Relaxed structures from a DFT study of these cases:
- Mo(CO)6 adsorbed on a full inhibitor layer of acetic acid (bound by AcOH → C2H3O2* + ½ H2; 5.6 per nm²) on bare TiN(100)
- the reaction Mo(CO)6 → Mo(CO)5* + CO* at a full inhibitor layer of acetic acid (bound by AcOH → C2H3O2* + ½ H2; 5.6 per nm²) on bare TiN(100)
- the reaction [C2H3O2]* + Mo(CO)6 → [C2H3O2]Mo(CO)5* + CO at a full inhibitor layer of acetic acid (bound by AcOH → C2H3O2* + ½ H2; 5.6 per nm²) on bare TiN(100)
- Mo(CO)6 adsorbed on a full inhibitor layer of acetic acid (bound by AcOH → C2H3O2* + ½ H2; 5.6 per nm²), less one molecule per cell, on bare TiN(100)
- the reaction [C2H3O2]* + Mo(CO)6 → [C2H3O2]Mo(CO)5* + CO at a full inhibitor layer of acetic acid (bound by AcOH → C2H3O2* + ½ H2; 5.6 per nm²), less one molecule per cell, on bare TiN(100)
- the reaction Mo(CO)6 → Mo(CO)5* + CO* at a full inhibitor layer of acetic acid (bound by AcOH → C2H3O2* + ½ H2; 5.6 per nm²), less one molecule per cell, on bare TiN(100)

They can include metastable forms and reference structures, such as a clean host or a free molecule. Learned potentials proposed many of the starting structures, and made any amorphous part.

A slab (C26H30MoN80O26Ti80), relaxed in r2SCAN+rVV10 with the first 80 atoms held:
243
Lattice="13.3585 0 0 0 13.3585 0 0 0 30" pbc="T T F"
N 0 0 6
N 6.679 0 6
Ti 4.676 0.668 6
Ti 11.355 0.668 6
N 2.672 1.336 6
N 9.351 1.336 6
Ti 0.668 2.004 6
Ti 7.347 2.004 6
N 5.343 2.672 6
N 12.023 2.672 6
Ti 3.34 3.34 6
Ti 10.019 3.34 6
N 1.336 4.008 6
N 8.015 4.008 6
Ti 6.011 4.676 6
Ti 12.691 4.676 6
N 4.008 5.343 6
N 10.687 5.343 6
Ti 2.004 6.011 6
Ti 8.683 6.011 6
N 0 6.679 6
N 6.679 6.679 6
Ti 4.676 7.347 6
Ti 11.355 7.347 6
N 2.672 8.015 6
N 9.351 8.015 6
Ti 0.668 8.683 6
Ti 7.347 8.683 6
N 5.343 9.351 6
N 12.023 9.351 6
Ti 3.34 10.019 6
Ti 10.019 10.019 6
N 1.336 10.687 6
N 8.015 10.687 6
Ti 6.011 11.355 6
Ti 12.691 11.355 6
N 4.008 12.023 6
N 10.687 12.023 6
Ti 2.004 12.691 6
Ti 8.683 12.691 6
Ti 0 0 8.112
Ti 6.679 0 8.112
N 4.676 0.668 8.112
N 11.355 0.668 8.112
Ti 2.672 1.336 8.112
Ti 9.351 1.336 8.112
N 0.668 2.004 8.112
N 7.347 2.004 8.112
Ti 5.343 2.672 8.112
Ti 12.023 2.672 8.112
N 3.34 3.34 8.112
N 10.019 3.34 8.112
Ti 1.336 4.008 8.112
Ti 8.015 4.008 8.112
N 6.011 4.676 8.112
N 12.691 4.676 8.112
Ti 4.008 5.343 8.112
Ti 10.687 5.343 8.112
N 2.004 6.011 8.112
N 8.683 6.011 8.112
Ti 0 6.679 8.112
Ti 6.679 6.679 8.112
N 4.676 7.347 8.112
N 11.355 7.347 8.112
Ti 2.672 8.015 8.112
Ti 9.351 8.015 8.112
N 0.668 8.683 8.112
N 7.347 8.683 8.112
Ti 5.343 9.351 8.112
Ti 12.023 9.351 8.112
N 3.34 10.019 8.112
N 10.019 10.019 8.112
Ti 1.336 10.687 8.112
Ti 8.015 10.687 8.112
N 6.011 11.355 8.112
N 12.691 11.355 8.112
Ti 4.008 12.023 8.112
Ti 10.687 12.023 8.112
N 2.004 12.691 8.112
N 8.683 12.691 8.112
Ti 4.678 0.673 10.223
Ti 11.355 0.663 10.229
Ti 0.66 2.009 10.228
Ti 7.357 1.994 10.221
N 5.348 2.672 10.25
Ti 3.34 3.346 10.223
Ti 10.025 3.34 10.23
Ti 6.011 4.675 10.208
Ti 12.69 4.675 10.249
Ti 1.998 6.011 10.23
Ti 8.683 6.005 10.223
Ti 11.363 7.342 10.228
Ti 4.665 7.357 10.221
Ti 0.668 8.688 10.228
Ti 7.345 8.678 10.223
Ti 3.341 10.025 10.234
Ti 10.012 10.01 10.22
Ti 6.011 11.355 10.216
Ti 12.691 11.355 10.218
Ti 2.01 12.7 10.221
Ti 8.683 12.684 10.233
N 0.002 0.001 10.255
N 2.671 1.344 10.253
N 9.356 1.331 10.257
N 12.021 2.672 10.266
N 1.334 4.008 10.263
N 8.017 4.002 10.251
N 4.006 5.349 10.251
N 10.689 5.343 10.263
N 0.002 6.679 10.265
N 6.675 6.679 10.251
N 2.667 8.02 10.258
N 9.351 8.007 10.253
N 5.342 9.353 10.256
N 12.021 9.35 10.254
N 1.339 10.693 10.256
N 8.014 10.683 10.254
N 4.009 12.026 10.254
N 10.684 12.017 10.255
N 6.681 13.356 10.255
N 6.011 4.676 12.239
N 6.011 11.355 12.247
N 12.691 11.355 12.249
N 11.367 0.63 12.293
N 4.67 0.704 12.286
N 0.647 1.992 12.297
N 7.364 1.974 12.287
N 3.373 3.358 12.291
N 10.006 3.358 12.299
N 2.017 5.993 12.297
N 8.65 5.993 12.29
N 4.659 7.377 12.287
N 11.376 7.359 12.299
N 7.353 8.647 12.284
N 0.656 8.721 12.294
N 9.99 9.994 12.284
N 2.033 12.716 12.284
Ti 9.354 1.317 12.368
Ti 2.682 1.357 12.359
Ti 5.358 2.681 12.356
Ti 12.01 2.669 12.387
Ti 1.336 4.001 12.379
Ti 8.013 4.002 12.355
N 12.69 4.675 12.387
Ti 4.01 5.347 12.354
Ti 10.688 5.351 12.379
Ti 0.011 6.683 12.383
Ti 6.664 6.669 12.356
Ti 2.668 8.034 12.37
Ti 9.343 7.996 12.36
Ti 5.342 9.359 12.368
Ti 12.02 9.358 12.363
N 3.343 10.032 12.362
Ti 1.339 10.705 12.366
Ti 8.01 10.673 12.363
Ti 4.013 12.037 12.363
Ti 10.683 12.004 12.366
N 8.68 12.677 12.36
Ti 0.003 13.352 12.363
Ti 6.681 13.352 12.366
O 9.679 1.433 14.385
O 2.569 1.669 14.39
O 11.7 2.417 14.398
O 5.698 2.814 14.384
O 1.565 3.682 14.39
O 7.711 3.815 14.371
O 4.306 5.541 14.369
O 10.432 5.658 14.393
O 6.32 6.538 14.392
O 0.328 6.916 14.392
O 9.431 7.672 14.387
O 2.349 7.9 14.385
O 5.699 9.482 14.389
O 11.822 9.653 14.379
O 7.726 10.452 14.378
O 1.221 11.056 14.385
O 10.814 11.662 14.384
O 4.304 12.254 14.38
O 0.207 13.062 14.384
O 6.333 13.222 14.384
C 10.723 1.846 14.963
C 2.09 2.689 14.965
C 6.743 3.245 14.953
C 5.265 6.123 14.953
C 9.843 6.621 14.958
C 1.32 7.448 14.964
C 6.75 9.894 14.956
C 11.246 10.621 14.956
C 0.805 12.104 14.956
C 5.289 12.798 14.957
O 12.696 4.684 16.065
C 10.824 1.64 16.447
C 6.865 3.033 16.434
C 5.107 6.371 16.425
C 9.57 6.505 16.43
C 6.871 9.682 16.438
C 11.025 10.503 16.436
C 1.076 12.248 16.426
C 5.198 12.98 16.445
C 2.114 2.706 16.467
H 4.59 7.33 16.526
C 1.293 7.526 16.464
H 1.967 12.875 16.519
H 4.754 0.605 16.619
H 7.297 2.038 16.576
H 8.488 6.415 16.556
H 7.416 8.745 16.582
H 10.063 9.999 16.571
H 11.775 1.153 16.668
H 9.994 1.041 16.814
H 2.955 2.129 16.848
H 1.191 2.238 16.82
H 2.148 3.73 16.833
H 10.053 5.625 16.847
H 0.266 7.552 16.822
H 1.85 8.396 16.806
H 10.825 2.613 16.943
H 5.887 3.053 16.912
H 7.536 3.765 16.879
H 4.49 5.6 16.883
H 6.072 6.446 16.923
H 1.782 6.63 16.856
H 9.895 7.408 16.948
H 5.891 9.59 16.902
H 11.8 9.896 16.899
H 7.449 10.485 16.892
H 1.278 11.282 16.883
H 10.961 11.487 16.898
H 4.553 12.224 16.888
H 0.253 12.756 16.926
H 6.188 12.969 16.896
C 12.649 4.681 17.198
C 12.141 6.689 19.229
O 11.888 7.803 19.19
O 13.222 1.557 19.285
C 12.996 2.677 19.288
O 9.457 4.013 19.258
C 10.573 4.256 19.257
Mo 12.58 4.686 19.277
C 1.229 5.105 19.326
O 2.348 5.333 19.356
C 12.543 4.707 21.321
O 12.529 4.721 22.464

A slab (C26H30MoN80O26Ti80), relaxed in r2SCAN+rVV10 with the first 80 atoms held:
243
Lattice="13.3585 0 0 0 13.3585 0 0 0 30" pbc="T T F"
N 0 0 6
N 6.679 0 6
Ti 4.676 0.668 6
Ti 11.355 0.668 6
N 2.672 1.336 6
N 9.351 1.336 6
Ti 0.668 2.004 6
Ti 7.347 2.004 6
N 5.343 2.672 6
N 12.023 2.672 6
Ti 3.34 3.34 6
Ti 10.019 3.34 6
N 1.336 4.008 6
N 8.015 4.008 6
Ti 6.011 4.676 6
Ti 12.691 4.676 6
N 4.008 5.343 6
N 10.687 5.343 6
Ti 2.004 6.011 6
Ti 8.683 6.011 6
N 0 6.679 6
N 6.679 6.679 6
Ti 4.676 7.347 6
Ti 11.355 7.347 6
N 2.672 8.015 6
N 9.351 8.015 6
Ti 0.668 8.683 6
Ti 7.347 8.683 6
N 5.343 9.351 6
N 12.023 9.351 6
Ti 3.34 10.019 6
Ti 10.019 10.019 6
N 1.336 10.687 6
N 8.015 10.687 6
Ti 6.011 11.355 6
Ti 12.691 11.355 6
N 4.008 12.023 6
N 10.687 12.023 6
Ti 2.004 12.691 6
Ti 8.683 12.691 6
Ti 0 0 8.112
Ti 6.679 0 8.112
N 4.676 0.668 8.112
N 11.355 0.668 8.112
Ti 2.672 1.336 8.112
Ti 9.351 1.336 8.112
N 0.668 2.004 8.112
N 7.347 2.004 8.112
Ti 5.343 2.672 8.112
Ti 12.023 2.672 8.112
N 3.34 3.34 8.112
N 10.019 3.34 8.112
Ti 1.336 4.008 8.112
Ti 8.015 4.008 8.112
N 6.011 4.676 8.112
N 12.691 4.676 8.112
Ti 4.008 5.343 8.112
Ti 10.687 5.343 8.112
N 2.004 6.011 8.112
N 8.683 6.011 8.112
Ti 0 6.679 8.112
Ti 6.679 6.679 8.112
N 4.676 7.347 8.112
N 11.355 7.347 8.112
Ti 2.672 8.015 8.112
Ti 9.351 8.015 8.112
N 0.668 8.683 8.112
N 7.347 8.683 8.112
Ti 5.343 9.351 8.112
Ti 12.023 9.351 8.112
N 3.34 10.019 8.112
N 10.019 10.019 8.112
Ti 1.336 10.687 8.112
Ti 8.015 10.687 8.112
N 6.011 11.355 8.112
N 12.691 11.355 8.112
Ti 4.008 12.023 8.112
Ti 10.687 12.023 8.112
N 2.004 12.691 8.112
N 8.683 12.691 8.112
Ti 4.678 0.673 10.222
Ti 11.355 0.663 10.228
Ti 0.66 2.009 10.227
Ti 7.357 1.994 10.22
Ti 3.34 3.346 10.223
Ti 10.024 3.34 10.229
Ti 6.011 4.676 10.208
Ti 12.691 4.675 10.248
Ti 1.998 6.011 10.229
Ti 8.683 6.005 10.223
Ti 11.363 7.342 10.227
Ti 4.666 7.357 10.22
Ti 0.668 8.688 10.228
Ti 7.345 8.678 10.222
Ti 3.34 10.025 10.232
Ti 10.012 10.01 10.219
Ti 6.011 11.355 10.216
Ti 12.691 11.355 10.217
Ti 2.01 12.7 10.219
Ti 8.682 12.685 10.232
N 0.002 0.001 10.254
N 2.671 1.344 10.253
N 9.355 1.331 10.257
N 5.348 2.672 10.25
N 12.021 2.672 10.264
N 1.334 4.008 10.263
N 8.017 4.003 10.25
N 4.006 5.349 10.251
N 10.689 5.343 10.263
N 0.002 6.679 10.264
N 6.675 6.679 10.25
N 2.667 8.02 10.257
N 9.351 8.007 10.253
N 5.342 9.353 10.255
N 12.021 9.35 10.254
N 1.339 10.693 10.256
N 8.014 10.683 10.254
N 4.009 12.026 10.254
N 10.684 12.017 10.256
N 6.681 13.356 10.255
N 6.011 4.676 12.239
N 6.011 11.355 12.248
N 12.691 11.355 12.249
N 11.366 0.63 12.293
N 4.67 0.704 12.284
N 0.647 1.993 12.299
N 7.364 1.974 12.288
N 3.373 3.358 12.29
N 10.006 3.358 12.296
N 2.017 5.993 12.296
N 8.65 5.993 12.29
N 4.659 7.377 12.288
N 11.376 7.358 12.299
N 7.353 8.647 12.285
N 0.657 8.721 12.293
N 9.99 9.994 12.284
N 2.033 12.716 12.284
Ti 9.354 1.315 12.369
Ti 2.68 1.355 12.361
Ti 5.359 2.682 12.356
Ti 12.01 2.669 12.383
Ti 1.334 3.999 12.38
Ti 8.014 4.002 12.354
N 12.691 4.675 12.388
Ti 4.009 5.349 12.354
Ti 10.689 5.352 12.38
Ti 0.012 6.682 12.383
Ti 6.664 6.669 12.356
Ti 2.668 8.036 12.37
Ti 9.342 7.996 12.361
Ti 5.342 9.358 12.367
Ti 12.021 9.357 12.361
N 3.343 10.032 12.362
Ti 1.34 10.706 12.368
Ti 8.01 10.672 12.363
Ti 4.013 12.037 12.364
Ti 10.682 12.004 12.368
N 8.68 12.677 12.361
Ti 0.002 13.353 12.361
Ti 6.681 13.352 12.367
O 9.672 1.447 14.382
O 2.591 1.679 14.387
O 11.693 2.432 14.392
O 5.702 2.815 14.392
O 1.592 3.694 14.396
O 7.716 3.813 14.37
O 4.307 5.539 14.371
O 10.432 5.657 14.395
O 6.321 6.537 14.392
O 0.33 6.917 14.392
O 9.433 7.672 14.387
O 2.351 7.902 14.383
O 5.696 9.483 14.388
O 11.82 9.647 14.376
O 7.724 10.453 14.378
O 1.211 11.054 14.385
O 10.812 11.655 14.386
O 4.298 12.257 14.379
O 0.203 13.062 14.377
O 6.326 13.226 14.388
C 10.701 1.899 14.963
C 2.178 2.73 14.96
C 6.757 3.23 14.953
C 5.266 6.124 14.953
C 9.848 6.622 14.96
C 1.325 7.445 14.963
C 6.745 9.9 14.957
C 11.24 10.611 14.955
C 0.785 12.099 14.955
C 5.278 12.81 14.957
O 12.69 4.674 16.05
C 2.46 2.847 16.431
C 6.915 2.979 16.425
C 5.106 6.378 16.424
C 9.58 6.511 16.434
C 6.859 9.704 16.442
C 11.008 10.486 16.433
C 1.02 12.222 16.432
C 5.165 13.008 16.442
C 10.723 1.814 16.462
H 7.453 2.031 16.523
H 3.534 3.023 16.538
H 4.546 7.313 16.519
C 1.309 7.515 16.463
H 4.599 0.573 16.599
H 8.501 6.39 16.56
H 7.437 8.789 16.6
H 10.001 10.077 16.559
H 2.033 12.617 16.557
H 10.206 0.915 16.793
H 11.747 1.836 16.829
H 1.839 6.637 16.843
H 0.286 7.499 16.835
H 1.836 8.405 16.803
H 2.217 1.915 16.942
H 10.185 2.681 16.854
H 5.951 2.882 16.919
H 1.917 3.682 16.868
H 7.517 3.76 16.888
H 4.523 5.587 16.892
H 10.089 5.651 16.861
H 6.069 6.499 16.916
H 9.878 7.429 16.943
H 5.879 9.583 16.897
H 11.722 9.801 16.884
H 7.404 10.532 16.893
H 0.979 11.245 16.913
H 11.038 11.463 16.913
H 4.61 12.187 16.894
H 0.315 12.915 16.885
H 6.146 13.118 16.897
C 12.686 4.673 17.184
O 0.082 1.569 19.21
C 13.168 2.678 19.237
C 12.193 6.664 19.236
O 11.922 7.774 19.207
O 9.572 3.932 19.3
C 10.684 4.195 19.279
Mo 12.68 4.671 19.264
C 1.317 5.146 19.29
O 2.431 5.403 19.317
C 12.674 4.67 21.309
O 12.669 4.67 22.451

A slab (C26H30MoN80O26Ti80), relaxed in r2SCAN+rVV10 with the first 80 atoms held:
243
Lattice="13.3585 0 0 0 13.3585 0 0 0 30" pbc="T T F"
N 0 0 6
N 6.679 0 6
Ti 4.676 0.668 6
Ti 11.355 0.668 6
N 2.672 1.336 6
N 9.351 1.336 6
Ti 0.668 2.004 6
Ti 7.347 2.004 6
N 5.343 2.672 6
N 12.023 2.672 6
Ti 3.34 3.34 6
Ti 10.019 3.34 6
N 1.336 4.008 6
N 8.015 4.008 6
Ti 6.011 4.676 6
Ti 12.691 4.676 6
N 4.008 5.343 6
N 10.687 5.343 6
Ti 2.004 6.011 6
Ti 8.683 6.011 6
N 0 6.679 6
N 6.679 6.679 6
Ti 4.676 7.347 6
Ti 11.355 7.347 6
N 2.672 8.015 6
N 9.351 8.015 6
Ti 0.668 8.683 6
Ti 7.347 8.683 6
N 5.343 9.351 6
N 12.023 9.351 6
Ti 3.34 10.019 6
Ti 10.019 10.019 6
N 1.336 10.687 6
N 8.015 10.687 6
Ti 6.011 11.355 6
Ti 12.691 11.355 6
N 4.008 12.023 6
N 10.687 12.023 6
Ti 2.004 12.691 6
Ti 8.683 12.691 6
Ti 0 0 8.112
Ti 6.679 0 8.112
N 4.676 0.668 8.112
N 11.355 0.668 8.112
Ti 2.672 1.336 8.112
Ti 9.351 1.336 8.112
N 0.668 2.004 8.112
N 7.347 2.004 8.112
Ti 5.343 2.672 8.112
Ti 12.023 2.672 8.112
N 3.34 3.34 8.112
N 10.019 3.34 8.112
Ti 1.336 4.008 8.112
Ti 8.015 4.008 8.112
N 6.011 4.676 8.112
N 12.691 4.676 8.112
Ti 4.008 5.343 8.112
Ti 10.687 5.343 8.112
N 2.004 6.011 8.112
N 8.683 6.011 8.112
Ti 0 6.679 8.112
Ti 6.679 6.679 8.112
N 4.676 7.347 8.112
N 11.355 7.347 8.112
Ti 2.672 8.015 8.112
Ti 9.351 8.015 8.112
N 0.668 8.683 8.112
N 7.347 8.683 8.112
Ti 5.343 9.351 8.112
Ti 12.023 9.351 8.112
N 3.34 10.019 8.112
N 10.019 10.019 8.112
Ti 1.336 10.687 8.112
Ti 8.015 10.687 8.112
N 6.011 11.355 8.112
N 12.691 11.355 8.112
Ti 4.008 12.023 8.112
Ti 10.687 12.023 8.112
N 2.004 12.691 8.112
N 8.683 12.691 8.112
Ti 4.68 0.673 10.222
Ti 11.355 0.663 10.229
Ti 0.658 2.008 10.227
Ti 7.358 1.994 10.222
Ti 3.34 3.347 10.226
Ti 10.025 3.34 10.228
N 8.017 4.003 10.25
Ti 6.011 4.676 10.208
Ti 12.692 4.676 10.249
Ti 1.999 6.011 10.231
Ti 8.684 6.006 10.221
N 6.674 6.679 10.249
Ti 11.363 7.342 10.227
Ti 4.664 7.356 10.221
Ti 0.668 8.687 10.229
Ti 7.345 8.678 10.222
Ti 3.341 10.024 10.231
Ti 10.012 10.01 10.221
Ti 6.012 11.355 10.217
Ti 12.69 11.355 10.218
Ti 2.01 12.7 10.22
Ti 8.682 12.685 10.233
N 0.002 0.001 10.255
N 2.671 1.344 10.251
N 9.356 1.331 10.259
N 5.348 2.672 10.251
N 12.02 2.672 10.265
N 1.334 4.008 10.263
N 4.006 5.348 10.252
N 10.689 5.343 10.263
N 0.002 6.679 10.266
N 2.667 8.02 10.26
N 9.352 8.007 10.254
N 5.342 9.353 10.255
N 12.021 9.35 10.255
N 1.339 10.692 10.253
N 8.014 10.683 10.255
N 4.009 12.026 10.253
N 10.683 12.017 10.255
N 6.681 13.356 10.256
N 6.011 4.675 12.238
N 6.011 11.355 12.247
N 12.691 11.355 12.248
N 11.367 0.631 12.296
N 4.671 0.703 12.283
Ti 2.679 1.351 12.347
N 0.646 1.992 12.3
N 7.364 1.974 12.289
N 3.373 3.358 12.293
N 10.006 3.36 12.292
N 2.017 5.992 12.299
N 8.65 5.994 12.288
N 4.657 7.377 12.29
N 11.376 7.359 12.293
N 7.353 8.647 12.284
N 0.655 8.72 12.292
N 9.989 9.994 12.284
N 2.033 12.715 12.284
Ti 9.355 1.318 12.372
Ti 5.36 2.682 12.355
Ti 12.012 2.672 12.388
Ti 1.331 3.998 12.373
Ti 8.014 4.005 12.351
N 12.691 4.676 12.391
Ti 4.009 5.35 12.357
Ti 10.689 5.35 12.384
Ti 0.012 6.678 12.388
Ti 6.665 6.671 12.353
Ti 2.668 8.031 12.377
Ti 9.341 7.993 12.367
Ti 5.339 9.357 12.367
Ti 12.021 9.359 12.364
N 3.343 10.032 12.357
Ti 1.342 10.706 12.361
Ti 8.01 10.671 12.365
Ti 4.013 12.037 12.363
Ti 10.682 12.006 12.367
N 8.68 12.678 12.362
Ti 0.001 13.352 12.366
Ti 6.681 13.351 12.369
O 9.684 1.452 14.384
O 2.618 1.685 14.384
O 11.697 2.451 14.391
O 5.713 2.807 14.404
O 1.609 3.701 14.414
O 7.725 3.809 14.363
O 4.325 5.525 14.38
O 10.449 5.662 14.382
O 6.335 6.532 14.378
O 0.303 6.941 14.394
O 9.448 7.673 14.385
O 2.321 7.929 14.385
O 5.69 9.485 14.381
O 11.819 9.656 14.382
O 7.718 10.454 14.38
O 1.222 11.047 14.381
O 10.802 11.66 14.382
O 4.295 12.255 14.376
O 0.213 13.055 14.382
O 6.324 13.222 14.39
C 2.284 2.774 14.931
C 10.724 1.88 14.963
C 6.783 3.207 14.952
C 5.304 6.083 14.956
C 9.9 6.638 14.964
C 1.243 7.578 14.951
C 6.733 9.908 14.957
C 11.215 10.611 14.955
C 0.812 12.096 14.954
C 5.276 12.802 14.958
C 2.823 2.983 16.322
H 3.913 2.985 16.259
H 0.588 9.018 16.296
C 10.845 1.66 16.439
C 6.986 2.906 16.409
C 5.217 6.25 16.445
C 1.04 8.023 16.366
C 6.822 9.724 16.443
C 10.931 10.464 16.42
C 1.069 12.239 16.425
C 5.169 12.989 16.444
H 7.435 1.91 16.456
O 12.48 4.948 16.539
C 9.789 6.584 16.459
H 10.028 9.852 16.501
H 1.803 13.041 16.548
H 4.708 0.608 16.613
H 11.586 0.871 16.59
H 4.678 7.182 16.636
H 7.279 8.746 16.617
H 2.524 3.991 16.667
H 9.837 5.558 16.813
H 8.871 7.071 16.784
H 1.468 11.32 16.847
H 9.898 1.35 16.874
H 11.22 2.562 16.919
H 7.675 3.619 16.857
H 4.649 5.437 16.894
H 6.207 6.323 16.89
H 10.635 7.132 16.884
H 0.351 7.368 16.895
H 1.988 8.117 16.89
H 5.832 9.721 16.893
H 11.74 9.935 16.923
H 7.459 10.485 16.89
H 10.741 11.43 16.882
H 4.526 12.227 16.882
H 0.161 12.544 16.944
H 6.152 12.991 16.909
H 2.534 2.152 16.971
H 6.044 2.878 16.954
C 13.292 4.537 17.223
Mo 1.362 3.79 18.517
C 0.376 2.004 18.633
C 2.272 5.608 18.72
O 13.146 1.042 18.84
O 2.746 6.622 18.966
C 10.285 3.676 19.316
C 2.798 3.013 19.738
O 10.261 2.752 19.959
C 0.297 4.314 20.055
O 3.599 2.577 20.43
O 13.014 4.629 20.96

A slab (C20H30N80O20Ti80), relaxed in r2SCAN+rVV10 with the first 80 atoms held:
230
Lattice="13.3585 0 0 0 13.3585 0 0 0 25" pbc="T T F"
N 0 0 6
N 6.679 0 6
Ti 4.676 0.668 6
Ti 11.355 0.668 6
N 2.672 1.336 6
N 9.351 1.336 6
Ti 0.668 2.004 6
Ti 7.347 2.004 6
N 5.343 2.672 6
N 12.023 2.672 6
Ti 3.34 3.34 6
Ti 10.019 3.34 6
N 1.336 4.008 6
N 8.015 4.008 6
Ti 6.011 4.676 6
Ti 12.691 4.676 6
N 4.008 5.343 6
N 10.687 5.343 6
Ti 2.004 6.011 6
Ti 8.683 6.011 6
N 0 6.679 6
N 6.679 6.679 6
Ti 4.676 7.347 6
Ti 11.355 7.347 6
N 2.672 8.015 6
N 9.351 8.015 6
Ti 0.668 8.683 6
Ti 7.347 8.683 6
N 5.343 9.351 6
N 12.023 9.351 6
Ti 3.34 10.019 6
Ti 10.019 10.019 6
N 1.336 10.687 6
N 8.015 10.687 6
Ti 6.011 11.355 6
Ti 12.691 11.355 6
N 4.008 12.023 6
N 10.687 12.023 6
Ti 2.004 12.691 6
Ti 8.683 12.691 6
Ti 0 0 8.112
Ti 6.679 0 8.112
N 4.676 0.668 8.112
N 11.355 0.668 8.112
Ti 2.672 1.336 8.112
Ti 9.351 1.336 8.112
N 0.668 2.004 8.112
N 7.347 2.004 8.112
Ti 5.343 2.672 8.112
Ti 12.023 2.672 8.112
N 3.34 3.34 8.112
N 10.019 3.34 8.112
Ti 1.336 4.008 8.112
Ti 8.015 4.008 8.112
N 6.011 4.676 8.112
N 12.691 4.676 8.112
Ti 4.008 5.343 8.112
Ti 10.687 5.343 8.112
N 2.004 6.011 8.112
N 8.683 6.011 8.112
Ti 0 6.679 8.112
Ti 6.679 6.679 8.112
N 4.676 7.347 8.112
N 11.355 7.347 8.112
Ti 2.672 8.015 8.112
Ti 9.351 8.015 8.112
N 0.668 8.683 8.112
N 7.347 8.683 8.112
Ti 5.343 9.351 8.112
Ti 12.023 9.351 8.112
N 3.34 10.019 8.112
N 10.019 10.019 8.112
Ti 1.336 10.687 8.112
Ti 8.015 10.687 8.112
N 6.011 11.355 8.112
N 12.691 11.355 8.112
Ti 4.008 12.023 8.112
Ti 10.687 12.023 8.112
N 2.004 12.691 8.112
N 8.683 12.691 8.112
Ti 4.678 0.673 10.224
Ti 11.354 0.663 10.229
Ti 0.66 2.008 10.226
Ti 7.358 1.994 10.223
Ti 3.34 3.345 10.224
Ti 10.023 3.34 10.229
Ti 6.012 4.676 10.208
Ti 12.691 4.675 10.243
Ti 1.999 6.012 10.228
Ti 8.683 6.005 10.223
N 6.675 6.679 10.25
Ti 11.362 7.343 10.226
Ti 4.665 7.358 10.222
Ti 0.668 8.688 10.228
Ti 7.345 8.677 10.224
Ti 3.34 10.024 10.234
Ti 10.012 10.01 10.221
Ti 6.011 11.355 10.218
Ti 12.69 11.355 10.218
Ti 2.011 12.7 10.221
Ti 8.683 12.685 10.235
N 0.002 0 10.254
N 2.671 1.344 10.255
N 9.356 1.331 10.26
N 5.348 2.672 10.251
N 12.021 2.672 10.262
N 1.334 4.008 10.26
N 8.016 4.003 10.251
N 4.006 5.349 10.251
N 10.689 5.343 10.261
N 0.002 6.679 10.262
N 2.667 8.02 10.259
N 9.351 8.007 10.254
N 5.342 9.353 10.256
N 12.021 9.35 10.254
N 1.339 10.692 10.255
N 8.013 10.683 10.254
N 4.009 12.027 10.254
N 10.683 12.017 10.255
N 6.681 13.356 10.256
N 6.011 4.675 12.238
N 6.011 11.355 12.248
N 12.691 11.355 12.248
N 11.367 0.632 12.296
N 4.668 0.705 12.287
N 0.646 1.992 12.295
N 7.365 1.973 12.288
N 3.371 3.358 12.293
N 10.006 3.36 12.296
N 2.016 5.992 12.295
N 8.652 5.993 12.296
N 4.658 7.377 12.289
N 11.377 7.36 12.292
N 7.354 8.646 12.288
N 0.656 8.719 12.296
N 9.99 9.994 12.285
N 2.033 12.716 12.285
Ti 9.359 1.319 12.376
Ti 2.679 1.358 12.366
Ti 5.357 2.681 12.355
Ti 12.014 2.672 12.381
Ti 1.334 4.001 12.376
Ti 8.013 4.004 12.354
N 12.691 4.675 12.375
Ti 4.009 5.349 12.353
Ti 10.687 5.349 12.377
Ti 0.011 6.68 12.38
Ti 6.666 6.671 12.355
Ti 2.664 8.033 12.375
Ti 9.342 7.991 12.364
Ti 5.339 9.358 12.368
Ti 12.021 9.359 12.36
N 3.342 10.031 12.364
Ti 1.341 10.704 12.364
Ti 8.011 10.671 12.363
Ti 4.012 12.039 12.362
Ti 10.68 12.005 12.365
N 8.681 12.679 12.365
Ti 0.001 13.351 12.361
Ti 6.684 13.352 12.368
O 9.696 1.461 14.396
O 2.562 1.687 14.393
O 11.708 2.464 14.386
O 5.7 2.809 14.388
O 1.545 3.693 14.387
O 7.713 3.808 14.369
O 4.315 5.531 14.371
O 10.511 5.678 14.387
O 6.327 6.536 14.381
O 0.314 6.888 14.39
O 9.488 7.681 14.394
O 2.33 7.884 14.393
O 5.694 9.484 14.387
O 11.826 9.655 14.384
O 7.724 10.451 14.381
O 1.219 11.047 14.382
O 10.808 11.66 14.383
O 4.297 12.258 14.381
O 0.204 13.053 14.385
O 6.327 13.225 14.39
C 6.756 3.221 14.948
C 10.731 1.909 14.966
C 2.104 2.721 14.965
C 5.287 6.095 14.95
C 10.021 6.686 14.968
C 1.298 7.435 14.967
C 6.744 9.897 14.957
C 11.24 10.621 14.956
C 0.803 12.094 14.953
C 5.278 12.807 14.959
C 6.909 2.956 16.418
C 5.182 6.287 16.436
C 6.851 9.684 16.44
C 11.006 10.501 16.434
C 1.086 12.229 16.421
C 5.171 13.004 16.444
C 10.843 1.74 16.453
H 7.31 1.943 16.512
C 2.279 2.808 16.454
C 10.121 6.72 16.466
C 1.204 7.603 16.456
H 2.07 12.702 16.501
H 4.679 0.609 16.605
H 11.567 0.941 16.632
H 3.335 3.015 16.649
H 4.82 7.306 16.6
H 0.628 8.515 16.638
H 7.268 8.684 16.588
H 10.104 9.897 16.562
H 11.084 7.174 16.716
H 9.888 1.464 16.892
H 2.033 1.852 16.918
H 11.238 2.651 16.902
H 5.945 2.989 16.925
H 1.672 3.608 16.87
H 7.614 3.653 16.866
H 4.47 5.589 16.869
H 10.105 5.71 16.87
H 6.161 6.196 16.905
H 0.668 6.766 16.899
H 9.329 7.33 16.896
H 2.191 7.721 16.897
H 5.868 9.715 16.906
H 11.832 9.98 16.916
H 7.523 10.414 16.887
H 1.141 11.253 16.899
H 10.839 11.479 16.881
H 4.556 12.224 16.889
H 0.351 12.869 16.906
H 6.157 13.037 16.904
